According to HSE06 ΔSCF on r2SCAN+rVV10 geometries, a surface Hf atom (bonded to 6 O; 0.9 Å below the adsorbate-free surface's top heavy atom) beside reacted SiH4 (split into SiH3 (on Hf and O) and H (on Hf)) on bare m-HfO2(001) surface (at a coverage of 0.95/nm²) (remark: its lab check passed, but had no case like this; the surface is metastable, as it has a lower form; other products may be lower; less sure for a transition metal in a compound) has a Hf 4f7/2 binding energy shift relative to the substrate peak of 0.01 eV.

At the r2SCAN ΔSCF on r2SCAN+rVV10 geometries level, a Hf atom (in a molecule with no bond to the surface; bonded to 12 C) of intact adsorbed HfCp2Me2 on non-crystalline SiO2 carrying 4.1 OH per nm² of surface (at a coverage of 0.69/nm²) (remark: not checked against measurements; one small patch, and a learned potential made the glass; the surface is metastable, as it has a lower form; less sure for a transition metal in a compound) shows a core-level Hf 4f7/2 binding-energy shift (relative to Hf bonded to 12 C in gaseous HfCp2Me2) of -0.17 eV, an initial-state part of the Hf 4f7/2 shift (relative to Hf bonded to 12 C in gaseous HfCp2Me2) of 0.45 eV and a final-state (screening) part of the Hf 4f7/2 shift (relative to Hf bonded to 12 C in gaseous HfCp2Me2) of -0.62 eV.